PBE run on InAl3N4 [Pmmm, No. 47] finished: largest normal-mode wavenumber at the simulation cell's Brillouin-zone center = 712.2 cm^-1
revTPSS run on argutite (germania), (001) slab, 7.2 Å film finished: electron affinity χ = 6.12 eV
PBE run on Ba2FeNbO6 [P4/mmm], F substituting for O (next to 2 Fe), 16.7% F (remark: not the ground state) finished: N(E) within ~0.4 eV of E_F = 0.298 states/eV per atom, spin polarisation near the Fermi level = -58.28 %, net spin magnetisation per cell = 3.928 μB, maximum spin magnetic moment on a single atom = 3.439 μB
PBEsol run on rutile vanadium dioxide [P4_2/mnm, No. 136] finished: N(E) within ~0.4 eV of E_F = 0.555 states/eV per atom, spin polarisation near the Fermi level = 78.76 %, maximum spin magnetic moment on a single atom = 1.032 μB
PBE+D3 run on SnSi3C2Ge2 [P3m1], In substituting for Sn, 1 in 4 finished: N(E) within ~0.4 eV of E_F = 0.120 states/eV per atom
RPBE run on ZnHgMg2Te4(11-20) surface [R3m, No. 160], 11.4 Å film finished: VBM depth below vacuum = 5.26 eV
PBEsol run on tetragonal PTO finished: lattice constant a = 3.874 Å, cell length c = 4.194 Å [lab value: a = 3.902, c = 4.143 Å (tetragonal perovskite)]
PET-OMat-S+D3(BJ) (machine-learned potential) run on NiClBr [R3m, No. 160], nanosheet, 1 layer finished: cleavage energy E_cl = 0.28 J m⁻²
PBEsol run on RbCs2 [Fmmm, No. 69] finished: lattice constant a = 7.053 Å, unit-cell parameter b = 7.548 Å, cell length c = 22.54 Å
MACE-MPA-0 (machine-learned potential) run on TiNbHfGeO8 [P222, No. 16] finished: formation enthalpy = -2.80 eV per atom
PBEsol run on fcc platinum finished: lattice constant a = 3.916 Å [lab value: a = 3.92 Å (cubic)]
PBEsol run on CuCo(11-20) surface [P-6m2, No. 187], 6.1 Å film finished: work function Φ = 4.57 eV
r²SCAN run on Ta3Al3N8 [Pm, No. 6] finished: computed maximum gap around the Fermi energy = 1.810 eV, computed energy gap between occupied and unoccupied states = 1.810 eV
PBEsol run on mercuric sulfate (HgSO4) [Pmn2_1, No. 31], (100) slab, 6.6 Å film finished: average nearest-neighbour interatomic distance = 1.605 Å, z_max − z_min of the slab's atomic positions = 5.436 Å, minimum nearest-neighbour distance = 1.476 Å
WC run on fluorite-type Sn2Pt(111) surface [Fm-3m, No. 225], 11.2 Å film finished: N(E) within ~0.2 eV of E_F = 0.427 states/eV per atom
PBE run on TaMo, (010) film, about 9 Å thick ({110} on the underlying cubic axes), with Nb for the outermost Ta finished: N(E) within ~0.2 eV of E_F = 0.841 states/eV per atom
LDA run on WC-type niobium mononitride(11-20) surface [P-6m2, No. 187], 8.9 Å film (remark: doubtful: it includes the strain energy of another functional's geometry) finished: surface formation energy = 3.35 J m⁻²
r²SCAN+SOC run on orthorhombic iridium monosilicide(100) surface, 11.1 Å film (remark: doubtful: it includes the strain energy of another functional's geometry) finished: surface formation energy = 2.72 J m⁻²
r²SCAN run on SrBaF4 [R-3m, No. 166], Ca-for-Sr substitution, 1 in 4 (remark: doubtful: it includes the strain energy of another functional's geometry) finished: ΔE_sub = 0.34 eV
PBEsol run on Ru5NbTi4 [P4/m, No. 83] finished: formation enthalpy = -0.65 eV per atom
r²SCAN run on Li3N [P6/mmm], (10-10) surface, 18.8 Å film (remark: doubtful: it includes the strain energy of another functional's geometry) finished: surface formation energy = 0.56 J m⁻²
PET-MAD-S 1.6 (machine-learned potential) run on tetragonal Zn2BaAs2(101) surface, 7.8 Å film finished: surface formation energy = 0.62 J m⁻²
LDA run on K2PO3F [Pnma] (remark: doubtful: it includes the strain energy of another functional's geometry) finished: formation enthalpy = -2.68 eV per atom
PBEsol run on Zn2HfSnO6 [R3] finished: lattice constant a = 5.278 Å, cell length c = 14.20 Å, mass per unit volume = 7.617 g/cc, average nearest-neighbour interatomic distance = 1.998 Å, mean bond length at the Zn site for 3-fold coordination = 1.985 Å